DFT results

Crystal	Space group	Theory	DOS near E_F (about ±0.2 eV) [states/eV per atom]
Ag4Cu	I4/m	vdW-DF-C09	0.267